Calculated properties

LuZrTcBe [P4mm] by r2SCAN -> formation enthalpy -0.17 eV per atom
Zn3SCl4 [I-4m2] by r2SCAN+D4 -> ρ 3.33 g/cc, E_hull (compound itself excluded from the hull) 6 meV atom⁻¹
K3TbF6 [R3] by HSE06 (remark: 4f levels left out) -> calculated electronic band gap 8.49 eV
BaCa2Bi2 [P-3m1, trigonal], element: Ca by PBEsol, harmonic -> softest optical mode frequency at q = 0 in GGA-PBEsol (negative if unstable) 54 1/cm, PBEsol maximum zone-center phonon frequency without the nonanalytic term 170 1/cm, min ω_ph(q) over cell-doubling q (PBEsol, < 0 if imaginary) 36 1/cm, most negative phonon frequency (PBEsol, 0 if no imaginary modes) 0 1/cm, PBEsol highest phonon frequency ω_max 197 1/cm, centroid of the PBEsol phonon density of states 101 1/cm
AgLaSe2 [P-421m, tetragonal], temperature: 300 by Boltzmann equation in PET-MAD, on a structure that the potential relaxed and DFT didn't -> wave-like tunneling fraction of κ_L at room temperature from the Boltzmann transport equation with a machine learning potential 16 %, relative contribution of four-phonon processes to the scattering of heat-carrying modes at room temperature, from the Boltzmann transport equation with a machine-learned potential 14 %, MFP below which phonons contribute 50% of κ_lat at room temperature (ML potential, BTE) 9.4 nm
half-Heusler lithium zinc antimonide by HSE06 -> calculated lowest direct bandgap 1.69 eV, calculated band gap with SOC 0.94 eV
MgTiRh2 [Fm-3m, cubic] by anisotropic Eliashberg theory in r2SCAN -> Tc within anisotropic Migdal-Eliashberg theory at the r2SCAN level 0.0 K
MgGa2Te2Se2 [P1, triclinic] by r2SCAN -> mean atomic volume 29.1 Å³/atom